{"compound": "H at an interstitial site in amorphous In-Sn-Zn oxide (In:Sn:Zn = 4:1:1 at. ratio)", "system": "OH species in charge state +1, O–Sn bond length 2.04 Å, O–In bond length 2.12 Å, nonbonded H···O 1.53 Å to the next O", "method": "DFT-r2SCAN", "remark": "a learned potential made the glass; this method's wavenumbers just missed their lab check", "O-H stretching vibration wavenumber without anharmonic correction [cm-1]": 2668, "d(O–H) [Å]": 1.017, "Bader net charge on hydrogen [e]": 0.64}
{"compound": "reaction Rh(acac)(cod)* → Rh(cyclo[CH2CH2CHCHCH2CHCHCH])(acac)* + H* on Rh(211) precovered with 11.2 H per nm²", "system": "1.78 nm² cell, acac: acetylacetonate, cod: 1,5-cyclooctadiene", "method": "rev-vdW-DF2", "C-H bond length in the transition state (breaking bond) [Å]": 1.55, "magnitude of the imaginary frequency at the transition state in the rigid-slab approximation [cm-1]": 626, "net charge on the adsorbate at the saddle point (Bader partitioning) [e]": -0.07, "zero-point energy correction to the forward activation energy [eV]": -0.13}
{"compound": "amorphous HfO2/amorphous InGa3Zn2O8 heterostructure", "system": "O atom (bonded to 1 H at 0.97 Å, 1 Zn at 2.02 Å, 1 In at 2.18 Å and 1 Hf at 2.30 Å; bonded to the added H; 0.1 Å into the amorphous InGa3Zn2O8 from the interface) at a Ga vacancy with added H (charge +1; spin moment 1 μB; 1.4 Å into the amorphous InGa3Zn2O8 from the interface) in a stack", "method": "HSE06 ΔSCF", "remark": "atoms' shifts narrowly missed their lab check; one small model of the interface; the mean of any spin-split line; includes a wider rearrangement of the stack; atoms move off their sites; the passivant doesn't stay bonded at the defect", "O 1s BE shift (reference: mean peak position inside the amorphous InGa3Zn2O8, defect absent) [eV]": 1.55}
{"compound": "CHCCHCHC on Ir(100)", "method": "optB88-vdW//rev-vdW-DF2", "remark": "the same calculation in rev-vdW-DF2 missed its lab check", "formation energy (reference species: CH4(g), H2(g)) [eV]": 4.08}
{"compound": "cubic calcium fluoride", "system": "lanthanum substituting for calcium paired with lanthanum substituting for calcium (LaCa–LaCa), lowest-energy configuration for each charge state", "method": "DFT-HSE06", "remark": "the supercell may bias an open shell's anisotropy; not checked against measurements", "min. slope of formation energy vs. (001) biaxial tensile strain across orientational variants of the defect, q = +1, E_F = VBM [meV/%]": -175, "maximum dE_f/dε over defect orientations for biaxial tensile strain in the (001) plane, q = +1, E_F at the VBM [meV/%]": -136, "minimum ∂E_form/∂ε over orientations, uniaxial tension along [110] with lateral relaxation, charge state +1, Fermi level at E_v [meV/%]": -49, "formation energy change per unit tensile strain under [110] uniaxial stress, highest value over orientations, q = +1, E_F at the valence band maximum [meV/%]": -22}
{"compound": "ordered In0.5Al0.5P", "space_group": "P-4m2, tetragonal", "system": "rhenium substituting for aluminum (ReAl), Δμ_i = 0 for all elements, relative to the elemental phases", "method": "rev-vdW-DF2 with HSE06 band edges", "remark": "not checked against measurements", "formation energy with the Fermi level at midgap [eV]": 3.25, "lowest-formation-energy charge state at midgap [e]": 0.00}
{"compound": "theta-alumina", "system": "gallium substituting for aluminum paired with a vacancy on the oxygen sublattice (GaAl–VO), charge +1, spin 1/2, on the Al site with 4 O at a mean 1.77 Å and the O site with 3 Al at a mean 1.83 Å, about Cs symmetry, nucleus: O with 3 Al at 1.76 to 1.83 Å, 3.34 Å from the atom with the most spin, mean of 2 alike", "method": "DFT-HSE06", "remark": "this charge is never the stable one", "¹⁷O Fermi contact term [MHz]": -10.7, "¹⁷O dipolar hyperfine coupling T (A∥ = a_iso + 2T) [MHz]": -2.45, "electric quadrupole interaction constant eQV_zz/h of O-17 [MHz]": 4.30, "EFG asymmetry (V_xx − V_yy)/V_zz": 0.34, "local spin population from Voronoi analysis [electrons]": 0.021, "atomic s spin population ρ_s (PAW sphere) [electrons]": 0.001}
{"compound": "bare ZrN(100)", "system": "ordered monolayer of the amine C18H39N (R-NH2 → RNH2*, R = octadecyl), 4.77 molecules per nm², 1 per cell", "method": "optB88-vdW on rev-vdW-DF2 geometries", "remark": "not checked against measurements", "energy of reaction per attached molecule starting from the unfunctionalised substrate and the gas (negative if downhill) [eV]": -2.96}
{"compound": "Ni2Al3", "space_group": "P-3m1, trigonal", "system": "freestanding 1.8 nm (10-10) film, thickness 16 atomic layers, two Al-terminated surfaces, T = 300 K, I ∥ [0001]", "method": "RPBE on rescaled r²SCAN geometries", "remark": "not checked against measurements", "ballistic electrical conductance per unit width with a rigid -0.2 eV shift of the Fermi level [G₀/nm]": 9.37, "ballistic electrical conductance per unit width with a rigid -0.1 eV shift of the Fermi level [G₀/nm]": 8.13, "ballistic electrical conductance per unit width with a rigid +0.1 eV shift of the Fermi level [G₀/nm]": 8.26, "ballistic electrical conductance per unit width with a rigid +0.2 eV shift of the Fermi level [G₀/nm]": 9.06}
{"compound": "inward diffusion of P at the Si-terminated Mo3Si(110) surface", "system": "1.5 P atoms/nm², from its most stable site on the surface to that up to 2.15 Å deep", "method": "RPBE + harmonic transition-state theory on rescaled rev-vdW-DF2 geometries and vibrations", "remark": "not checked against measurements; the saddle leads to a state with a displaced host atom", "log10 k (k in s⁻¹) at 200 °C": -20.2, "log10 k (k in s⁻¹) at 300 °C": -14.5, "log10 k (k in s⁻¹) at 400 °C": -10.6}
{"compound": "interstitially dissolved Si in the subsurface region of RuAl(110) terminated by Al and Ru", "system": "Si: 1.3 at./nm², strongest-binding site 2.15–4.3 Å deep", "method": "rev-vdW-DF2", "remark": "metastable, as a structure with a displaced host atom lies over 1 eV lower", "Si vibrational frequency (lowest of three modes, frozen lattice) [cm-1]": 252, "second lowest of the three Si normal-mode frequencies in a rigid host [cm-1]": 416, "highest of the three vibrational frequencies of Si (host atoms fixed) [cm-1]": 552}
{"compound": "Ti at the Cu(111)/bilayer graphene coincidence interface", "system": "solute coverage of one atom per 0.66 nm², surface unit cells matched 12:13, relative rotation 16.1°, -1.5% and -1.5% strain on graphene", "method": "r²SCAN+rVV10", "remark": "not checked against measurements; an idealized interface, with no sites tried inside the graphene", "minimum segregation energy over all sites, relative to a substitutional site in bulk Cu (negative if bound) [eV]": -0.13}
{"compound": "a Si vacancy near the interface of HfO2 on Si(001)", "system": "0.3 Å into the Si from interface 2, the lower (001) face of Si against HfO2, at a site bonded to 2 O + 2 Si, Fermi level at the VBM of Si, against Si", "method": "DFT-r2SCAN", "remark": "one site in one model; the defect moves or rebonds away from this site; includes a wider rearrangement of the stack; not checked against measurements", "formation energy (q = +1) [eV]": 2.42}
{"compound": "Se-site-doped 2H-WSe2 (P63/mmc) with an atomic ratio Te/(Se + Te) of 2.08% (6.7×10²⁰ cm⁻³)", "system": "neutral dopants periodically arranged in the layered bulk, cell fixed to the undoped r2SCAN+rVV10 one, spin-orbit interaction omitted", "method": "HSE06 on r²SCAN+rVV10 geometries", "remark": "this method missed its lab check", "calculated ΔE_g on doping (host-like band edges) [eV]": -0.019}
{"compound": "Ga2O3(010) (β phase, clean surface)", "system": "band of the symmetric Mo-O stretch of O bonded to Ga and Mo (mixed with the Ga-O stretch of O bonded to Ga and Mo; one mode per cell) at the reacting site after the step MoO2Cl2 → MoO2Cl* + Cl*, computational cell 1.4 nm² in area", "method": "DFT-PBEsol", "remark": "other bonds also changed, which the equation doesn't show; the product may have lower forms", "average length of the stretching bonds [Å]": 1.802}
{"compound": "[Ce(C2F3O2)(H2O)8]2+ (solvent: water)", "system": "tricapped trigonal prismatic, doublet, ligand bound by 1 carboxyl O; ligand, in any protonation state: trifluoroacetate", "method": "ωB97M-V/SMD//B3LYP-D4 with no outer waters", "net atomic charge of cerium from intrinsic atomic orbitals [e]": 1.49, "intrinsic atomic orbital charge on the trifluoroacetate ligand [e]": -0.72, "IAO charge per coordinated H2O (avg.) [e]": 0.15, "q_IAO(most positive H) [e]": 0.428, "Ce spin population": 1.01}
{"compound": "bare amorphous InGaZnO4", "system": "band of the Al-O stretch of O bonded to Al and Ga (mixed with the Ga-O stretch of O bonded to Al and Ga; one mode per cell) at the reacting site after the step AlMe2* → AlMe* + Me* (earlier: AlMe3 monomer dissociates at its bond to Me), 1.2 nm² cell", "method": "DFT-PBEsol", "remark": "one small patch, and a learned potential made the glass; the product may have lower forms", "average length of the stretching bonds [Å]": 1.698}
{"compound": "bixbyite indium oxide", "space_group": "Ia-3", "system": "Er-for-In substitution, In(C2) site, q = +2, without phonon-carrier scattering, n_def = 1e20 cm⁻³", "method": "PBEsol (partly with r²SCAN force constants) + T-matrix and Boltzmann transport", "remark": "the same calculation in r2SCAN missed its lab check on dopants that give free carriers; the defect's scattering is probably a little low", "κ_lat(200 K) [W/m·K]": 15.9, "κ_lat(400 K) [W/m·K]": 7.90, "κ_lat(600 K) [W/m·K]": 5.50}
{"compound": "the aqueous equilibrium [Cd(H2O)7]²⁺ + C10H12N2O8⁴⁻ ⇌ [Cd(C10H12N2O8)(H2O)]²⁻ + 6 H2O", "system": "ligand, in any protonation state: ethylenediaminetetraacetate", "method": "r²SCAN-D4/SMD//B3LYP-D4 with no outer waters", "remark": "the same calculation in ωB97M-V/SMD missed its lab check; the method's mean absolute error on like measurements is 10.1 log units", "log10 of the association constant at 25 °C": 40.6}
{"compound": "wurtzite AlN", "space_group": "P63mc", "system": "Si on Al's site next to a vacancy of Al, charge +1, C1 symmetry, local vibrational mode: the only one, mainly a stretch of N-Si", "method": "RPBE at r²SCAN's lattice", "remark": "the ground state's spin is unsure; may lie within the host's longitudinal optical band", "harmonic wavenumber [cm-1]": 873}
{"compound": "N interface diffusion at the Mo(110) ∥ β-Si3N4(0001) CSL interface", "system": "15:2 heterointerface supercell, azimuthal angle 19.5°, misfit strain of 3.6% and 1.5% accommodated in Si3N4", "method": "DFT-r2SCAN", "remark": "this method missed its lab check; an idealized interface", "barrier to interstitial diffusion of N along [-111] [eV]": 2.66, "barrier to interstitial diffusion of N along [1-12] [eV]": 2.33}
{"compound": "MoSi2 (molybdenum disilicide)", "space_group": "I4/mmm, tetragonal", "system": "vanadium substituting for silicon", "method": "PBEsol on r²SCAN geometries", "remark": "not checked against measurements; may not be converged with the cell's size", "solution energy of V relative to bulk V and bulk Si [eV]": 2.11}
{"compound": "wurtzite ZnO", "space_group": "P63mc", "system": "In on Zn's site next to Na on Zn's site, in its lowest form at each charge", "method": "DFT-HSE06", "remark": "not checked against measurements", "ΔE_f (q = 0) at a hydrostatic volume change ΔV/V_0 = -1.5% [meV]": 160, "ΔE_f (q = 0) at a hydrostatic volume change ΔV/V_0 = +1.5% [meV]": -159, "E_form(ε_biax = -2%) − E_form(ε_biax = 0), (001) plane, q = 0 [meV]": 270, "E_form(ε_biax = +2%) − E_form(ε_biax = 0), (001) plane, q = 0 [meV]": -317, "ΔE_form (-1% strain, uniaxial stress ∥ [100], q = 0, most stable orientation) [meV]": 39, "ΔE_form (+1% strain, uniaxial stress ∥ [100], q = 0, most stable orientation) [meV]": -44}
{"compound": "amorphous mixed oxide of indium, gallium and zinc in the atomic proportions 2:3:1", "system": "O atom (bonded to 2 In and 1 Ga; 3.72 Å from the defect) at interstitial H (charge -1; as H on metal; nearest metals Ga at 1.5 Å, Ga at 2.4 Å, Ga at 2.8 Å, Ga at 3.1 Å and Ga at 3.3 Å)", "method": "DFT-r2SCAN", "remark": "not checked against measurements; a learned potential made the glass; usually not the lowest form at this charge; includes a lasting rearrangement of the glass; without the cell's charged background, about 0.2 eV higher per unit of positive charge; with the core hole its sign may differ", "initial-state O 1s binding energy relative to the average for oxygen in the defect-free film [eV]": 0.26, "initial-state ΔBE(O 1s) vs. the same atom without the defect [eV]": 0.24}